DFT results

Crystal; Symmetry; Case; Functional; Result
orthorhombic bismuth antimonide; Pmma; 121Sb Mössbauer parameters; r2SCAN+rVV10; "Sb isomer shift relative to InSb -2.50 mm/s; Sb quadrupole coupling constant -3.16 mm/s; antimony electric field gradient (Vzz) 7.21 ×10²¹ V/m²; ηQ(Sb) 0.31"
monoclinic ZnSr2SbAs; P2_1/m; -; r2SCAN+rVV10 shifted to the HSE06 gap; "long-wavelength index of refraction 3.04; high-frequency relative permittivity 9.26; n at 589 nm 4.04; long-wavelength refractive-index anisotropy 0.491; birefringence value (Δn) at λ = 589 nm 0.923; direct-transition absorption onset at α = 1 × 10⁴ cm⁻¹ 1.59 eV"
hexagonal Sn2Mn6ScGe4; P6/mmm; -; r²SCAN; "average Bader charge of Sc 1.56 e; average Bader charge of Mn 0.22 e; average Bader charge of Sn -0.01 e; average Bader charge of Ge -0.71 e"
PdCrTe6; P-1; -; r2SCAN+rVV10; "Drude plasma frequency 1.98 eV; rms Fermi velocity ⟨v_F²⟩^(1/2) 3.27 ×10⁵ m/s; product of resistivity and mean free path 44.1 ×10⁻¹⁶ Ω m²; lowest plasma frequency ωp 1.67 eV; maximum plasma frequency 2.31 eV; electrical resistivity times electron mean free path (ρ·λ) for transport along the best axis 33.0 ×10⁻¹⁶ Ω m²"
Ag2(O2)F3; P-1; -; r²SCAN; "O–O nearest-neighbor distance 1.22 Å; closest Ag–F contact distance 2.11 Å"
trigonal hafnium molybdate; P-31c; -; r2SCAN+rVV10 shifted to the HSE06 gap; "direct-transition absorption onset at α = 1 × 10⁴ cm⁻¹ 4.77 eV; calculated absorption onset relative to the band gap 0.10 eV; direct-transition absorption onset at α = 10 × 10⁴ cm⁻¹ 5.11 eV; absorption coefficient at 589 nm from direct transitions 0.00 per μm; ideal solar cell efficiency η (thickness L = 0.5 μm, direct absorption) 0.0 %"
orthorhombic MnCeON; Pmc2_1; -; HSE; calculated Eg 1.29 eV
orthorhombic IrCuSiS4; Imma; -; r2SCAN with spin–orbit coupling; r2SCAN band gap with spin-orbit coupling 1.40 eV
triclinic chromium phosphorus tetrasulfide; P-1; -; r2SCAN+rVV10; "elastic constant C45 0.8 GPa; elastic constant C46 0.3 GPa; elastic constant C56 -4.1 GPa"
orthorhombic YCeS3; Pnma; -; r²SCAN; "closest Y–S contact distance 2.75 Å; closest Ce–S contact distance 2.83 Å"
SrCa4Ir; Immm; -; r²SCAN; "Ir–Ir nearest-neighbor distance 2.75 Å; closest Ca–Ir contact distance 2.87 Å; closest Sr–Ca contact distance 4.04 Å"
trigonal LiKSbCl6; P-31c; -; HSE; "calculated smallest direct gap 2.81 eV; calculated E_gap with SO coupling 0.79 eV"